First-principles data

K2Cd2Ge2O7 (P-31m, No. 162)
functional: r2SCAN
CBM effective mass: 0.32 m0